Simulation summary

formula; space group; case; theory; result
Ga2Al2PSb3; Pmm2, #25; in the Ga2Al2PAs3 lattice; DFT (r2SCAN); "⟨d_NN⟩ 2.371 Å; mean distance between the antimony site and the 4 closest atoms 2.493 Å"
GdCuO2; R-3m; -; DD-RSH-CAM; net magnetization 1.75 μ_B/atom
Cs2BiOF5; I4mm, #107; -; MS-PBEl; calculated lowest direct band-gap energy E_dir 2.228 eV
Hf2ZrSe2Te4; P3m1, #156; -1.6% strain applied along the [11-20] axis; r2SCAN+D3(BJ); softest optical mode frequency at q = 0 (negative if unstable) 16.92 cm^-1
Nb3Cu2; I4/mmm, #139; -; mBEEF; mean atomic volume 15.3 A^3/atom
Ga7P5Sb2; R3m, #160; -; PET-MAD-S 1.6 (machine-learned potential); mean atomic volume 22.5 A^3/atom
Sr6SeSTe4; C2/m, #12; -; DFT (r2SCAN); "density ρ 4.576 g/cm3; ⟨d_NN⟩ 3.224 Å; cell length a 24.02 Å; b 4.606 Å; unit cell dimension c 7.977 Å; β angle of the conventional unit cell 109.4 deg"
Mg2AuGaSe4; I-42m, #121; -; r2SCAN+D3(BJ); electron effective mass m* 0.15 m_0